{"formula": "suspended 6-cation-layer-thick TiO2 membrane cut parallel to the (112) plane of anatase (I41/amd)", "case": "after adsorption of 3 H2O per 29 Å² on each of the two surfaces", "xc": "r2SCAN+rVV10", "remark": "not checked against measurements; some molecules are loosely bound and turn easily; sensitive to the arrangement of H; the k-mesh can miss a band edge", "electron affinity (from the bulk band edge, mean of both faces) [eV]": 4.53}
{"formula": "freestanding (100)-oriented Hf0.5Zr0.5O2 thin film 4 cation layers thick, cut from the ferroelectric orthorhombic Pca2_1 phase", "case": "polar axis along c, alternating Hf and Zr planes, 2 H2O adsorbed per 26 Å² surface cell on each side", "xc": "one-shot HSE06 on r2SCAN+rVV10 orbitals and geometries", "remark": "not checked against measurements; sensitive to the arrangement of H; the k-mesh can miss a band edge", "electron affinity (from the bulk band edge, polarization's positive face) [eV]": 1.11, "electron affinity (from the bulk band edge, polarization's negative face) [eV]": 1.42}
{"formula": "vacuum-separated ZrO2 (111) slab containing 5 cation layers and constructed from the monoclinic structure (space group P21/c)", "case": "2 O replaced by 2 F apiece on each surface per 49 Å² cell", "xc": "one-shot HSE06 on r2SCAN+rVV10 orbitals and geometries", "remark": "not checked against measurements; the k-mesh can miss a band edge", "electron affinity (from the bulk band edge, mean of both faces) [eV]": 3.88}
{"formula": "substrate-free ultrathin HfO2 film (polar orthorhombic Pmn21 parent phase, (110) orientation, 5 cation layers)", "case": "orientation given for a 3.4 × 5.1 × 3.8 Å bulk cell, each surface carrying 4 adsorbed H2O per 47 Å²", "xc": "one-shot HSE06 on r2SCAN+rVV10 orbitals and geometries", "remark": "not checked against measurements; sensitive to the arrangement of H; the k-mesh can miss a band edge", "electron affinity (from the bulk band edge, mean of both faces) [eV]": 1.08}